Crystal, Space group, Case, Theory, Result
HfTaSe4, "P-3m1, No. 164", -, mBEEF, electronic density of states near the Fermi level (within about 0.4 eV) 0.332 states/eV per atom
Ba4Rh2AuZn, P-6m2, "neutral Zn-on-Au antisite, 32-atom cell", r2SCAN, electronic density of states near the Fermi level (within about 0.4 eV) 0.714 states/eV per atom
W5Cr3N8, "P3m1, No. 156", "Ti dopant on a Cr site (TiCr) (site 1 of 3), doped with 8.33% titanium", PBEsol, electronic density of states near the Fermi level (within about 0.4 eV) 0.525 states/eV per atom; spin polarisation near the Fermi level 19.92 %; net magnetic moment of the simulation cell (spin only) 20.12 μB; maximum local spin moment 1.520 μB
U3Si, "I4/mcm, No. 140", -, PBEsol, electronic density of states near the Fermi level (within about 0.4 eV) 2.156 states/eV per atom
SrNi4O8, "R-3m, No. 166", -, WC, electronic density of states near the Fermi level (within about 0.4 eV) 0.641 states/eV per atom; spin polarisation near the Fermi level 41.21 %; maximum local spin moment 1.080 μB
Mo2P3, "P-6m2, No. 187", "neutral native P interstitial (P(i)), periodic cell with 35 atoms", LDA, electronic density of states near the Fermi level (within about 0.4 eV) 0.359 states/eV per atom
Ba2ScSnO6, "Fm-3m, No. 225", "Hf dopant on a Sn site (HfSn), 1 of 4 replaced", r2SCAN+SOC, electronic density of states near the Fermi level (within about 0.4 eV) 0.721 states/eV per atom
MAX-phase Ti2GaC, -, "Br dopant on a C site (BrC), 1 of 8 replaced", LDA, electronic density of states near the Fermi level (within about 0.4 eV) 0.460 states/eV per atom